langasite-type Ca3Ga3TaSi2O14 was studied in an optimally tuned hybrid with spin-orbit coupling, where its calculated band-gap energy equals 7.40 eV. NaCuO (space group #139) was studied in HSE06 hybrid DFT, where its calculated band-gap energy equals 2.68 eV. Within r2SCAN meta-GGA, Na2LiAu (space group Cmme) is found to have a calculated band-gap energy of 0.00 eV. PbLu2F8 (space group #12) was studied in HSE06 hybrid DFT, where its calculated band-gap energy equals 7.38 eV. Within HSE06 hybrid DFT, BaZnP2 (space group #11) is found to have a calculated band-gap energy of 0.00 eV. Within HSE06 hybrid DFT, Hg2NbCl7 (space group #119) is found to have a calculated band-gap energy of 1.69 eV. MgHgO2 (space group #194) was studied in an optimally tuned hybrid with spin-orbit coupling, where its calculated band-gap energy equals 3.73 eV. Within GGA-PBEsol, Ba4NiAu (space group #26) is found to have a calculated band-gap energy of 0.00 eV. Within r2SCAN meta-GGA, LiNi2Al4 (space group #166) is found to have a calculated band-gap energy of 0.00 eV. Within HSE06 hybrid DFT, KAg4GaSe4 (space group P-42m) is found to have a calculated band-gap energy of 1.83 eV. Na2HgSnS4 (space group #82) was studied in HSE06 hybrid DFT, where its calculated band-gap energy equals 2.57 eV. Ba3Ho4O9 (space group #155) was studied in HSE06 hybrid DFT (remark: 4f levels left out), where its calculated band-gap energy equals 4.74 eV.